First-principles data

Within mTASK, YAgSSe (space group P21) (at 4 GPa) is found to have a hole eff. mass (directional harmonic avg.) of 0.541 m0. Within PET-OMAD-S (machine-learned potential), the niobium selenide NbSe (space group No. 194) (fixed NbS cell) is found to have a bulk modulus K of 276 GPa. Within LMBJ, C₄H₆N₆O₃ (space group No. 15) is found to have a computed lowest direct bandgap of 2.900 eV. Within r²SCAN, intermetallic Ag₅Cu₂Au (space group No. 38) is found to have a N(E) within ~0.4 eV of EF of 0.258 states/eV per atom and a ΔE relative to the Pmm2 configuration of 20.58 meV/atom. intermetallic Ni₂Ag₂In₅Bi (space group No. 156) ((0001) biaxial strain, ε = -1.5%) was studied in r²SCAN, where its volume equals 21 A^3/atom. Within r²SCAN, Al₅N₃PAs (space group No. 160) (at 15 GPa) is found to have a relative volume change of -12.52 %. Within HSE, Cs₂SeS₂ (space group No. 36) (-1% uniaxial strain parallel to [001]) is found to have a volume of 36 A^3/atom. Hf2MnCo3 (space group R-3m) (-0.5% biaxial strain in the (0001) plane) was studied in LDA, where its N(E) within ~0.2 eV of EF equals 1.112 states/eV per atom, its spin polarization near the Fermi level equals 6.81 %, its largest local spin magnetic moment μ_spin equals 1.374 μ_B, its magnetocrystalline anisotropy energy E_MCA (positive favors an easy axis) equals -0.185 meV/atom, its magnetocrystalline anisotropy energy per unit volume (positive values favor an easy axis) equals -2.341 MJ/m³ and its μ_orb of the most magnetic element equals -0.006 μ_B. intermetallic ZrTaGa₄ (space group No. 191) was studied in PET-OMat-S (machine-learned potential), where its E_f equals -0.2 eV/atom. Within GGA-PBEsol, Sr₂NI (space group No. 166) is found to have a computed band gap of 1.8 eV. Within LDA, intermetallic In₆Rh₂Pt (space group No. 164) is found to have a N(E) within ~0.2 eV of EF of 0.525 states/eV per atom. EuNiGa6 (space group P4/mmm) was studied in MACE-MPA-0 (machine-learned potential), where its bulk modulus K equals 63 GPa. Within r²SCAN, intermetallic VAu₃ (space group No. 194) (remark: not the ground state) is found to have a transverse sound velocity vt of the polycrystalline aggregate of 1.342 km s⁻¹ and a Debye temperature derived from elastic moduli of 175.8 K. Within MS2, intermetallic Ir₇Hg (space group No. 225) ((111) biaxial strain, ε = -0.5%) is found to have a volume of 14 A^3/atom. Within GGA-PBEsol, BaO₆Br₂ (space group No. 15) (remark: doubtful) is found to have a hole eff. mass (directional harmonic avg.) of 3.154 m0. intermetallic Zr₆CuAuAl₄ (space group No. 139) was studied in HSEsol, where its volume equals 18 A^3/atom.